crystal, space group, system, method, remark, result, experiment
Tl2SCl6, Immm, -, HSE06, -, E_f -0.53 eV per atom, -
AuBa4Cl2CuO4, C2/m, -, revTPSS, doubtful: it includes the strain energy of another functional's geometry, E_f -2.09 eV per atom, -
Cu2O5Sc2Sr3Te2, I4/mmm, -, PBEsol, -, lowest zone-centre optic mode frequency (negative when imaginary) -49.36 cm^-1; ⟨ε∞⟩ 6.698; n∞ (orientational average) 2.588, -
AlAs2Ga3Sb2, Pmm2, -, SCAN+rVV10, doubtful: the gap is so narrow that the bands may be inverted, directionally averaged hole effective mass (harmonic mean) 0.072 mₑ, -
As2BaCu4, Cmmm, +2.4% biaxial strain in the (100) plane, r2SCAN, -, average DOS within approximately ±0.2 eV of the Fermi level 0.351 states/eV per atom; mean in-plane stress σ∥ (positive = tensile) 2.996 GPa, -
bct Si, I4/mmm, +0.75% uniaxial strain along [001], EV93, -, calculated minimum direct band gap 0.592 eV, "unstrained Si (phase not stated): smallest direct gap 3.4 eV (4.2 K, at the Γ point)"
Sc2Se3 (scandium(III) selenide), C2/m, -, HSE06, -, calculated bandgap 1.57 eV, Sc2Se3 (Fddd): band gap 2.13 eV
NaInS2, I-42d, -, PET-OMAD-S (machine-learned potential), -, "elastic stiffness c44 14.39 GPa; Poisson's ratio (Voigt–Reuss–Hill average) 0.373; longitudinal sound velocity vl (polycrystalline) 3.426 km/s; speed of sound (shear waves, polycrystal) 1.540 km/s; θD^el 173.8 K", -